Calculated properties

crystal & symmetry & method & remark & energy of formation [eV per atom] \\
\hline
Cu2B2Te3S & C2 & PET-OMat-S (machine-learned potential) & - & 0.05 \\
ordered Hf₁.₇₅Zr₀.₂₅Al & Cm, #8 & r2SCAN+D3(BJ) & - & -0.23 \\
ScBiO₄ & Cmmm, #65 & PBEsol & - & -2.02 \\
TiNbWN3 & Cm & MS-PBEl & doubtful: it includes the strain energy of another functional's geometry & -0.96 \\
Mo₂GaC MAX phase & P6₃/mmc, #194 & r2SCAN & - & -0.16 \\
Zn₂Cd₃SeS₄ & Cm, #8 & PET-MAD-S 1.6 (machine-learned potential) & - & -0.87 \\
ordered TaW₀.₅Mo₀.₅ & Fm3̄m, #225 & SCAN & doubtful: it includes the strain energy of another functional's geometry & -0.15 \\
SrIn₅ & P6/mmm, #191 & MACE-MPA-0 (machine-learned potential) & - & -0.22 \\
YLu3B4 & Cm & PET-OMAD-S (machine-learned potential) & - & -0.38 \\
Ba₃Al₂Zn & P4/mmm, #123 & PET-OMAD-S (machine-learned potential) & - & -0.05 \\
MgZn₇S₆O₂ & P3m1, #156 & LDA & - & -1.14 \\
Mg₂AuGa₃ & Pmm2, #25 & PBEsol & - & -0.26 \\